Computed values

When a neutral C vacancy (site 2 of 3) in Hf4VC5 (R-3m) (30-atom cell) is calculated with r2SCAN+SOC, the N(E) within ~0.4 eV of E$_{F}$ is 0.204 states/eV per atom.
When a neutral Ni-on-Au antisite in Au2Ni3Sn2 (R-3m) (28-atom cell) is calculated with HSE06, the N(E) within ~0.4 eV of E$_{F}$ is 0.376 states/eV per atom.
When Ti2SiN (P63/mmc) is calculated with HSE06, the N(E) within ~0.4 eV of E$_{F}$ is 0.313 states/eV per atom.
We ran rev-vdW-DF2 on the point defect Br_Te (next to 3 Ta) in HfTaS2Te2 (P3m1, #156) (dopant: Br, 25%) and found that its N(E) within ~0.4 eV of E$_{F}$ is 0.480 states/eV per atom.
We ran HSE06 on ScPtGa (P-6m2) and found that its N(E) within ~0.4 eV of E$_{F}$ is 0.424 states/eV per atom.
When a hafnium-on-zirconium substitution (Hf$_{Zr}$) in ZrPt$_{5}$Sb (P4/mmm) (1 in 4) is calculated with mBEEF, the N(E) within ~0.4 eV of E$_{F}$ is 0.420 states/eV per atom.
We ran r2SCAN on a cobalt-on-copper substitution (Co$_{Cu}$) in Ni$_{2}$CuIn$_{2}$ (P-3m1) (1 in 6) and found that its N(E) within ~0.4 eV of E$_{F}$ is 0.562 states/eV per atom, its spin polarization around the Fermi energy is -8.07 % and its largest local spin magnetic moment μ$_{spin}$ is 2.076 μ_B.
When a copper-on-palladium substitution (Cu$_{Pd}$) in CaPd$_{4}$Sn$_{2}$ (I4/mcm) (1 in 16) is calculated with r2SCAN, the N(E) within ~0.4 eV of E$_{F}$ is 0.378 states/eV per atom.
We ran rev-vdW-DF2 on Y$_{3}$Ru$_{2}$Ni (P4/mmm) and found that its N(E) within ~0.4 eV of E$_{F}$ is 0.554 states/eV per atom.
When La$_{3}$NTeSe (P2$_{1}$/m) is calculated with r2SCAN+SOC, the N(E) within ~0.4 eV of E$_{F}$ is 0.456 states/eV per atom.
When CrWCN (P3m1) is calculated with r2SCAN, the N(E) within ~0.4 eV of E$_{F}$ is 0.522 states/eV per atom.
When Nb10Sn7 (P-31m) is calculated with rev-vdW-DF2, the N(E) within ~0.4 eV of E$_{F}$ is 0.672 states/eV per atom.
When BaSrCaLaTe4 (P2/m) is calculated with r2SCAN+SOC, the N(E) within ~0.4 eV of E$_{F}$ is 0.387 states/eV per atom and the mixing energy relative to Ba$_{2}$CaLaTe$_{4}$ and Sr$_{2}$CaLaTe$_{4}$ in the P2/m structure is 5.734 meV per atom.
When a boron-on-carbon substitution (B$_{C}$) (next to 3 Nb and 3 Ta) in VNb$_{2}$TaC$_{4}$ (R-3m) (1 in 16) is calculated with r2SCAN+SOC, the N(E) within ~0.4 eV of E$_{F}$ is 0.381 states/eV per atom.
We ran PBEsol on a lead-on-indium substitution (Pb$_{In}$) (6-fold site) in Pt$_{2}$In$_{3}$ (P-3m1) (1 in 18) and found that its N(E) within ~0.4 eV of E$_{F}$ is 0.277 states/eV per atom.
When Ag$_{8}$In$_{2}$Sn (C2/m) is calculated with r2SCAN+D3(BJ), the N(E) within ~0.4 eV of E$_{F}$ is 0.261 states/eV per atom.